Calculated properties

Within r²SCAN on HSE06 geometries, the vacancy-titanium pair (V_Mg–Ti_Mg) in MgO (charge -1, spin 1/2, about Cs symmetry, nucleus: O with 1 Ti at 2.10 Å and 5 Mg at 2.11 to 2.12 Å, 2.1 Å from the atom with the most spin, mean of 2 alike) is found to have an e²qQ/h for ¹⁷O of 0.82 MHz and a net unpaired spin inside the atomic Voronoi polyhedron of 0.029 electrons.
Within r²SCAN on HSE06 geometries, the lanthanum-gallium pair (La_Zr–Ga_Hf) in HfZrO4 (space group Pc, monoclinic) (polar orthorhombic phase, Hf and Zr in alternate (001) planes, charge -1, spin 1/2, about C1 symmetry, nucleus: O with 1 Ga at 1.93 Å, 1 Zr at 2.10 Å, 1 O at 2.13 Å and 1 La at 2.43 Å, 2.13 Å from the atom with the most spin) (remark: this charge is never the stable one; the sign means little, as η is near 1) is found to have an e²qQ/h for ¹⁷O of -5.78 MHz.
Within PBEsol on HSE06 geometries, strontium at the gallium position in β-Ga2O3 (space group C2/m, monoclinic) (charge +1, spin 1, on the Ga site with 6 O at a mean 2.00 Å, about Cs symmetry, nucleus: O with 3 Ga at 1.87 to 2.08 Å, 2.36 Å from the atom with the most spin, mean of 2 alike) (remark: a lower, rearranged state exists; the sign means little, as η is near 1) is found to have an e²qQ/h for ¹⁷O of 3.04 MHz.
The lanthanum-germanium pair (La_Al–Ge_Al) in alpha-Al2O3 (charge +2, spin 1/2, about C1 symmetry, nucleus: O with 4 Al at 1.88 to 2.24 Å and 1 O at 2.09 Å, with the most spin) was studied in r²SCAN on HSE06 geometries, where its e²qQ/h for ¹⁷O equals -7.23 MHz and its net unpaired spin inside the atomic Voronoi polyhedron equals 0.469 electrons.
An oxygen divacancy (V_O–V_O) in zircon-type ZrSiO4 (charge -1, spin 1/2, about C2 symmetry, nucleus: O with 1 Si at 1.61 Å and 2 Zr at 2.21 to 2.24 Å, 2.24 Å from the atom with the most spin, mean of 2 alike) was studied in DD-PBE0 on HSE06 geometries (remark: this charge is never the stable one; the sign means little, as η is near 1), where its e²qQ/h for ¹⁷O equals 2.81 MHz.
Within HSE06, the titanium-silicon pair (Ti_Hf–Si_Hf) in polar orthorhombic HfO2 (space group Pca2_1, orthorhombic) (charge -3, spin 3/2, about C1 symmetry, nucleus: O with 1 Si at 1.68 Å and 2 Hf at 2.17 to 2.22 Å, 3.65 Å from the atom with the most spin) (remark: a state with opposed spins is lower; the ground state is unsure; the electron may be partly the host's own; the sign means little, as η is near 1) is found to have an e²qQ/h for ¹⁷O of 3.15 MHz and an electric field gradient asymmetry parameter of 0.95.
Within r²SCAN on HSE06 geometries, the vacancy-silicon pair (V_O–Si_Y) in C-type Y2O3 (charge 0, spin 1/2, on the Y site with 6 O at a mean 2.28 Å, about C1 symmetry, nucleus: O with 3 Y at 2.17 to 2.20 Å, 3.36 Å from the atom with the most spin) (remark: this charge is never the stable one) is found to have an e²qQ/h for ¹⁷O of 0.68 MHz and a net unpaired spin inside the atomic Voronoi polyhedron of 0.022 electrons.
The nitrogen-aluminum pair (N_O–Al_Zr) in monoclinic ZrO2 (space group P2_1/c, monoclinic) (charge +3, spin 1/2, on the O site with 3 Zr at a mean 2.09 Å, about C1 symmetry, nucleus: O with 1 N at 1.35 Å and 2 Zr at 2.19 to 2.31 Å, 1.35 Å from the atom with the most spin) was studied in r²SCAN on HSE06 geometries, where its e²qQ/h for ¹⁷O equals -12.5 MHz and its net unpaired spin inside the atomic Voronoi polyhedron equals 0.115 electrons.